DFT results

Calculations on Au_Ag (site 5 of 5) in Co4Ag5Cu3 (space group P3m1) (20% Au) with TASK yield a near-Fermi-level density of states (DOS, window half-width ≈ 0.4 eV) of 0.564 states/eV per atom, a spin polarization near E_F of -56.43 %, a net magnetic moment of the simulation cell (spin only) of 7.895 μ_B and a largest local magnetic moment (spin contribution) of 2.069 μ_B. With PBEsol+SOC, we obtain for VRuTe3 (space group R-3) a magnetic moment of 0.31 Bohr magnetons per atom. Calculations on AgCd3PS6 (space group Cc) with r2SCAN yield a length of lattice vector a of 12.37 angstrom, a lattice parameter b of 7.167 angstrom and a c lattice constant of 12.38 angstrom. With r2SCAN, we obtain for V_As⁰ (next to 2 As and 1 Pd) in Ca3Pd2As4 (space group C2/m) (36-atom cell) an average outward breathing displacement of the defect's nearest neighbours of -0.013 angstrom and a max. displacement of host atoms of 0.191 angstrom. With rVV10, we obtain for Co3NiSe4S4 (space group C2/m) a calculated E_g of 0.00 eV. Calculations on the (10-10) Ti5Ru surface (space group P63/mmc) (14.1 Å film) with r2SCAN yield a specific surface energy of 1.75 J m-2. When SiO2 (amorphous) is measured, the ionisation energy is 9.4 eV. With PBEsol, we obtain for the (101) α-cristobalite silicon(IV) oxide surface (8.2 Å film) an ionization potential (IP) of 8.58 eV. As measured, bulk ScPt (CsCl type, Pm-3m) has a band gap of 0 eV (a metal, no gap). With HSE12, we obtain for the (110) surface of B2 ScPt (space group Pm-3m) (13.8 Å film) a calculated E_g of 0.00 eV. Calculations on the (100) PdNiAu6 surface (space group I4/mmm) (8.1 Å film) with HISS yield a calculated E_g of 0.00 eV. With HISS, we obtain for a 2D form of Hf2VSnS8 (space group P2/m) (2 layers) an electron affinity χ of 6.02 eV. With rMS-RPBEl, we obtain for the (100) surface of Mg2LaZn2 (space group I4/mmm) (6.5 Å film) a near-Fermi-level density of states (DOS, window half-width ≈ 0.2 eV) of 0.808 states/eV per atom. With r2SCAN, we obtain for the (11-20) ordered MgSe0.5Te0.5 surface (space group R3m) (19.7 Å film) a calculated E_g of 2.70 eV. Calculations on the (100) W7Ag surface (space group Cmmm) (7.9 Å film) with rev-vdW-DF2 yield a vacuum work function of 4.38 eV. With PBEsol, we obtain for the (001) FePTe surface (space group P21/c) (13.7 Å film) a vacuum work function of 4.69 eV. Calculations on Sr6N2OF3 (space group C2/m) with PBEsol yield a minimum distance between any two atoms of 2.538 angstrom. With PBEsol, we obtain for C_i⁰ in Zr6CO (space group R32) (32-atom cell, from the pure elements) a formation energy of -1.61 eV. With HISS, we obtain for the (11-20) BaPdAs surface (space group P-6m2) (8.6 Å film) (remark: doubtful: it includes the strain energy of another functional's geometry) a specific surface energy of 0.83 J m-2. Calculations on BaAu2GaSi (space group P4/nmm) with vdW-DF-cx yield a near-Fermi-level density of states (DOS, window half-width ≈ 0.4 eV) of 0.496 states/eV per atom. With HSE06, we obtain for V_Sn⁰ (6-fold site) in LaIr6Sn4 (space group P-6m2) (33-atom cell) a near-Fermi-level density of states (DOS, window half-width ≈ 0.4 eV) of 0.421 states/eV per atom. Calculations on K2TiBrCl5 (space group I4mm) with r2SCAN yield a V/N of 27.1 A^3/atom. With r2SCAN+D3(BJ)-ATM, we obtain for V_Nb⁰ in a sheet of NbSn2S6 (36-atom cell, from the pure elements) a formation energy of 7.33 eV. Calculations on a slab model of the (001) surface of Rh2B (about 8 Å thick, with Au for the outermost Rh) with vdW-DF3-opt2 yield a near-Fermi-level density of states (DOS, window half-width ≈ 0.2 eV) of 0.523 states/eV per atom. Calculations on YFeRuAsP (space group C2) with MACE-MPA-0 (machine-learned potential) yield a V/N of 15.8 A^3/atom. Calculations on a neutral Ca-on-Ga antisite in Ca2Cu3Ga (space group P63/mmc) (36-atom cell) with r2SCAN yield an average outward breathing displacement of the defect's nearest neighbours of 0.160 angstrom and a max. displacement of host atoms of 0.161 angstrom.